Computed values

When CsKPbBr4 (I4mm) is calculated with r2SCAN+rVV10 shifted to the HSE06 gap, the direct absorption onset at α = 1 μm⁻¹ is 2.87 eV, the calculated onset–gap separation (E_onset − E_gap) is 0.00 eV, the direct absorption onset at α = 10 μm⁻¹ is 3.37 eV, the direct contribution to the absorption coefficient at 589 nm is 0.00 per μm and the theoretical maximum power conversion efficiency of a 0.5 μm thick solar cell from direct absorption is 6.1 %.
When C4H2O4Pb (P21/c) is calculated with r2SCAN+rVV10 shifted to the HSE06 gap, the direct absorption onset at α = 1 μm⁻¹ is 4.66 eV, the calculated onset–gap separation (E_onset − E_gap) is 0.25 eV, the direct absorption onset at α = 10 μm⁻¹ is 4.96 eV, the direct contribution to the absorption coefficient at 589 nm is 0.00 per μm and the theoretical maximum power conversion efficiency of a 0.5 μm thick solar cell from direct absorption is 0.0 %.
When BaCaTiF7 (P2_1/c, #14) is calculated with r2SCAN+U shifted to the HSE06 gap, the direct absorption onset at α = 1 μm⁻¹ is 7.32 eV, the calculated onset–gap separation (E_onset − E_gap) is 3.87 eV, the direct absorption onset at α = 10 μm⁻¹ is 8.41 eV, the direct contribution to the absorption coefficient at 589 nm is 0.00 per μm and the theoretical maximum power conversion efficiency of a 0.5 μm thick solar cell from direct absorption is 0.1 %.
When Cr(Se2O5)(HSeO3) (Pnma, #62) is calculated with r2SCAN+U shifted to the HSE06 gap, the direct absorption onset at α = 1 μm⁻¹ is 4.85 eV, the calculated onset–gap separation (E_onset − E_gap) is 0.21 eV, the direct absorption onset at α = 10 μm⁻¹ is 5.40 eV, the direct contribution to the absorption coefficient at 589 nm is 0.00 per μm and the theoretical maximum power conversion efficiency of a 0.5 μm thick solar cell from direct absorption is 0.0 %.
We ran r2SCAN shifted to the HSE06 gap on RbAgTcF6 (P-31c, #163) and found that its direct absorption onset at α = 1 μm⁻¹ is 4.94 eV, its calculated onset–gap separation (E_onset − E_gap) is 0.73 eV, its direct absorption onset at α = 10 μm⁻¹ is 5.29 eV, its direct contribution to the absorption coefficient at 589 nm is 0.00 per μm and its theoretical maximum power conversion efficiency of a 0.5 μm thick solar cell from direct absorption is 0.0 %.
We ran r2SCAN shifted to the HSE06 gap on K3PaU2O9 (P-3m1, #164) and found that its direct absorption onset at α = 1 μm⁻¹ is 5.93 eV, its calculated onset–gap separation (E_onset − E_gap) is 2.03 eV, its direct absorption onset at α = 10 μm⁻¹ is 5.98 eV, its direct contribution to the absorption coefficient at 589 nm is 0.00 per μm and its theoretical maximum power conversion efficiency of a 0.5 μm thick solar cell from direct absorption is 0.0 %.
We ran r2SCAN+U+rVV10 shifted to the HSE06 gap on CrTa2F12 (P-1, #2) and found that its direct absorption onset at α = 1 μm⁻¹ is 3.62 eV, its calculated onset–gap separation (E_onset − E_gap) is 0.07 eV, its direct absorption onset at α = 10 μm⁻¹ is 8.86 eV, its direct contribution to the absorption coefficient at 589 nm is 0.00 per μm and its theoretical maximum power conversion efficiency of a 0.5 μm thick solar cell from direct absorption is 0.4 %.
When C14H20N2O3 (C2) is calculated with r2SCAN+rVV10 shifted to the HSE06 gap, the direct absorption onset at α = 1 μm⁻¹ is 4.90 eV, the calculated onset–gap separation (E_onset − E_gap) is 0.04 eV, the direct absorption onset at α = 10 μm⁻¹ is 4.97 eV, the direct contribution to the absorption coefficient at 589 nm is 0.00 per μm and the theoretical maximum power conversion efficiency of a 0.5 μm thick solar cell from direct absorption is 0.0 %.
We ran r2SCAN shifted to the HSE06 gap on ordered Cs0.5Na0.5BH4 (R-3m, #166) and found that its direct absorption onset at α = 1 μm⁻¹ is 7.06 eV, its calculated onset–gap separation (E_onset − E_gap) is 0.29 eV, its direct absorption onset at α = 10 μm⁻¹ is 7.19 eV, its direct contribution to the absorption coefficient at 589 nm is 0.00 per μm and its theoretical maximum power conversion efficiency of a 0.5 μm thick solar cell from direct absorption is 0.0 %.
When C12H10Cl2N6S2Zn (C2/c, #15) is calculated with r2SCAN+rVV10 shifted to the HSE06 gap, the direct absorption onset at α = 1 μm⁻¹ is 3.19 eV, the calculated onset–gap separation (E_onset − E_gap) is 0.36 eV, the direct absorption onset at α = 10 μm⁻¹ is 3.24 eV, the direct contribution to the absorption coefficient at 589 nm is 0.00 per μm and the theoretical maximum power conversion efficiency of a 0.5 μm thick solar cell from direct absorption is 2.5 %.
When C11H18O4 (P-1, #2) is calculated with r2SCAN+rVV10 shifted to the HSE06 gap, the direct absorption onset at α = 1 μm⁻¹ is 7.05 eV, the calculated onset–gap separation (E_onset − E_gap) is 0.45 eV, the direct absorption onset at α = 10 μm⁻¹ is 7.51 eV, the direct contribution to the absorption coefficient at 589 nm is 0.00 per μm and the theoretical maximum power conversion efficiency of a 0.5 μm thick solar cell from direct absorption is 0.0 %.
We ran r2SCAN shifted to the HSE06 gap on BiTeO4 (Cc, #9) and found that its direct absorption onset at α = 1 μm⁻¹ is 4.01 eV, its calculated onset–gap separation (E_onset − E_gap) is 0.19 eV, its direct absorption onset at α = 10 μm⁻¹ is 4.27 eV, its direct contribution to the absorption coefficient at 589 nm is 0.00 per μm and its theoretical maximum power conversion efficiency of a 0.5 μm thick solar cell from direct absorption is 0.0 %.
When beta-cobalt pyroarsenate is calculated with r2SCAN+U shifted to the HSE06 gap, the direct absorption onset at α = 1 μm⁻¹ is 4.28 eV, the calculated onset–gap separation (E_onset − E_gap) is 0.46 eV, the direct absorption onset at α = 10 μm⁻¹ is 5.23 eV, the direct contribution to the absorption coefficient at 589 nm is 0.00 per μm and the theoretical maximum power conversion efficiency of a 0.5 μm thick solar cell from direct absorption is 0.0 %.
When RbNpVO6 (C2, #5) is calculated with r2SCAN shifted to the HSE06 gap, the direct absorption onset at α = 1 μm⁻¹ is 4.88 eV, the calculated onset–gap separation (E_onset − E_gap) is 1.27 eV, the direct absorption onset at α = 10 μm⁻¹ is 5.26 eV, the direct contribution to the absorption coefficient at 589 nm is 0.00 per μm and the theoretical maximum power conversion efficiency of a 0.5 μm thick solar cell from direct absorption is 0.1 %.
We ran r2SCAN+rVV10 shifted to the HSE06 gap on RbYIn2Cl6 (R3) and found that its direct absorption onset at α = 1 μm⁻¹ is 4.40 eV, its calculated onset–gap separation (E_onset − E_gap) is 0.18 eV, its direct absorption onset at α = 10 μm⁻¹ is 4.63 eV, its direct contribution to the absorption coefficient at 589 nm is 0.00 per μm and its theoretical maximum power conversion efficiency of a 0.5 μm thick solar cell from direct absorption is 0.0 %.
We ran r2SCAN shifted to the HSE06 gap on KNa3F4 (Cmmm) and found that its direct absorption onset at α = 1 μm⁻¹ is 8.28 eV, its calculated onset–gap separation (E_onset − E_gap) is 0.06 eV, its direct absorption onset at α = 10 μm⁻¹ is 8.81 eV, its direct contribution to the absorption coefficient at 589 nm is 0.00 per μm and its theoretical maximum power conversion efficiency of a 0.5 μm thick solar cell from direct absorption is 0.0 %.
When SnCl4 (tin tetrachloride) (P2_1/c, #14) is calculated with r2SCAN+rVV10 shifted to the HSE06 gap, the direct absorption onset at α = 1 μm⁻¹ is 4.70 eV, the calculated onset–gap separation (E_onset − E_gap) is 0.03 eV, the direct absorption onset at α = 10 μm⁻¹ is 4.96 eV, the direct contribution to the absorption coefficient at 589 nm is 0.00 per μm and the theoretical maximum power conversion efficiency of a 0.5 μm thick solar cell from direct absorption is 0.0 %.
When BaCu2(AsO4)2 (P-1, #2) is calculated with r2SCAN shifted to the HSE06 gap, the direct absorption onset at α = 1 μm⁻¹ is 4.08 eV, the calculated onset–gap separation (E_onset − E_gap) is 0.00 eV, the direct absorption onset at α = 10 μm⁻¹ is 4.13 eV, the direct contribution to the absorption coefficient at 589 nm is 0.00 per μm and the theoretical maximum power conversion efficiency of a 0.5 μm thick solar cell from direct absorption is 0.0 %.
When 4M-yttrium fluoroselenide is calculated with r2SCAN shifted to the HSE06 gap, the direct absorption onset at α = 1 μm⁻¹ is 3.55 eV, the calculated onset–gap separation (E_onset − E_gap) is 0.50 eV, the direct absorption onset at α = 10 μm⁻¹ is 3.92 eV, the direct contribution to the absorption coefficient at 589 nm is 0.00 per μm and the theoretical maximum power conversion efficiency of a 0.5 μm thick solar cell from direct absorption is 1.3 %.
We ran r2SCAN shifted to the HSE06 gap + spin-orbit coupling on K4TlF5 (I4/m) and found that its direct absorption onset at α = 1 μm⁻¹ is 5.17 eV, its calculated onset–gap separation (E_onset − E_gap) is 0.00 eV, its direct absorption onset at α = 10 μm⁻¹ is 5.17 eV, its direct contribution to the absorption coefficient at 589 nm is 0.00 per μm and its theoretical maximum power conversion efficiency of a 0.5 μm thick solar cell from direct absorption is 0.0 %.
When AgBiF4 (P4/mmm) is calculated with r2SCAN shifted to the HSE06 gap, the direct absorption onset at α = 1 μm⁻¹ is 5.41 eV, the calculated onset–gap separation (E_onset − E_gap) is 1.60 eV, the direct absorption onset at α = 10 μm⁻¹ is 5.94 eV, the direct contribution to the absorption coefficient at 589 nm is 0.00 per μm and the theoretical maximum power conversion efficiency of a 0.5 μm thick solar cell from direct absorption is 0.0 %.
We ran r2SCAN shifted to the HSE06 gap on K2Np(BO3)2 (R-3m, #166) and found that its direct absorption onset at α = 1 μm⁻¹ is 4.04 eV, its calculated onset–gap separation (E_onset − E_gap) is 0.31 eV, its direct absorption onset at α = 10 μm⁻¹ is 5.76 eV, its direct contribution to the absorption coefficient at 589 nm is 0.00 per μm and its theoretical maximum power conversion efficiency of a 0.5 μm thick solar cell from direct absorption is 0.1 %.
We ran r2SCAN+rVV10 shifted to the HSE06 gap on Rb4GeSe4 (P4_2/nmc, #137) and found that its direct absorption onset at α = 1 μm⁻¹ is 3.16 eV, its calculated onset–gap separation (E_onset − E_gap) is 0.32 eV, its direct absorption onset at α = 10 μm⁻¹ is 3.55 eV, its direct contribution to the absorption coefficient at 589 nm is 0.00 per μm and its theoretical maximum power conversion efficiency of a 0.5 μm thick solar cell from direct absorption is 3.7 %.
We ran r2SCAN+rVV10 shifted to the HSE06 gap on C7H12O2 (P2_1, #4) and found that its direct absorption onset at α = 1 μm⁻¹ is 6.89 eV, its calculated onset–gap separation (E_onset − E_gap) is 0.21 eV, its direct absorption onset at α = 10 μm⁻¹ is 7.49 eV, its direct contribution to the absorption coefficient at 589 nm is 0.00 per μm and its theoretical maximum power conversion efficiency of a 0.5 μm thick solar cell from direct absorption is 0.0 %.
When CdGa2Br6 (C2/c, #15) is calculated with r2SCAN+rVV10 shifted to the HSE06 gap, the direct absorption onset at α = 1 μm⁻¹ is 3.72 eV, the calculated onset–gap separation (E_onset − E_gap) is 0.03 eV, the direct absorption onset at α = 10 μm⁻¹ is 3.96 eV, the direct contribution to the absorption coefficient at 589 nm is 0.00 per μm and the theoretical maximum power conversion efficiency of a 0.5 μm thick solar cell from direct absorption is 0.5 %.
We ran r2SCAN shifted to the HSE06 gap on TlTbW2O8 (C2/c, #15) (remark: 4f levels left out) and found that its direct absorption onset at α = 1 μm⁻¹ is 4.42 eV, its calculated onset–gap separation (E_onset − E_gap) is 0.20 eV, its direct absorption onset at α = 10 μm⁻¹ is 4.68 eV, its direct contribution to the absorption coefficient at 589 nm is 0.00 per μm and its theoretical maximum power conversion efficiency of a 0.5 μm thick solar cell from direct absorption is 0.0 %.
When ordered Sr0.2Ca0.8O (C2/m, #12) is calculated with r2SCAN shifted to the HSE06 gap, the direct absorption onset at α = 1 μm⁻¹ is 5.48 eV, the calculated onset–gap separation (E_onset − E_gap) is 0.32 eV, the direct absorption onset at α = 10 μm⁻¹ is 5.68 eV, the direct contribution to the absorption coefficient at 589 nm is 0.00 per μm and the theoretical maximum power conversion efficiency of a 0.5 μm thick solar cell from direct absorption is 0.0 %.
When Dion–Jacobson rubidium lanthanum tantalate is calculated with r2SCAN shifted to the HSE06 gap, the direct absorption onset at α = 1 μm⁻¹ is 4.97 eV, the calculated onset–gap separation (E_onset − E_gap) is 1.11 eV, the direct absorption onset at α = 10 μm⁻¹ is 5.80 eV, the direct contribution to the absorption coefficient at 589 nm is 0.00 per μm and the theoretical maximum power conversion efficiency of a 0.5 μm thick solar cell from direct absorption is 0.0 %.
We ran r2SCAN shifted to the HSE06 gap on CaS (P63/mmc) and found that its direct absorption onset at α = 1 μm⁻¹ is 4.32 eV, its calculated onset–gap separation (E_onset − E_gap) is 0.65 eV, its direct absorption onset at α = 10 μm⁻¹ is 4.55 eV, its direct contribution to the absorption coefficient at 589 nm is 0.00 per μm and its theoretical maximum power conversion efficiency of a 0.5 μm thick solar cell from direct absorption is 0.0 %.
We ran r2SCAN shifted to the HSE06 gap + spin-orbit coupling on SrPbBr2F2 (P4mm, #99) and found that its direct absorption onset at α = 1 μm⁻¹ is 3.89 eV, its calculated onset–gap separation (E_onset − E_gap) is 0.07 eV, its direct absorption onset at α = 10 μm⁻¹ is 4.30 eV, its direct contribution to the absorption coefficient at 589 nm is 0.00 per μm and its theoretical maximum power conversion efficiency of a 0.5 μm thick solar cell from direct absorption is 0.1 %.
We ran r2SCAN+rVV10 shifted to the HSE06 gap on C4H14F6N8S2Si (P-1, #2) and found that its direct absorption onset at α = 1 μm⁻¹ is 4.33 eV, its calculated onset–gap separation (E_onset − E_gap) is 0.00 eV, its direct absorption onset at α = 10 μm⁻¹ is 4.50 eV, its direct contribution to the absorption coefficient at 589 nm is 0.00 per μm and its theoretical maximum power conversion efficiency of a 0.5 μm thick solar cell from direct absorption is 0.0 %.
We ran r2SCAN shifted to the HSE06 gap on Sr2(O2)F2 (C2/m, #12) and found that its direct absorption onset at α = 1 μm⁻¹ is 6.02 eV, its calculated onset–gap separation (E_onset − E_gap) is 0.99 eV, its direct absorption onset at α = 10 μm⁻¹ is 7.42 eV, its direct contribution to the absorption coefficient at 589 nm is 0.00 per μm and its theoretical maximum power conversion efficiency of a 0.5 μm thick solar cell from direct absorption is 0.0 %.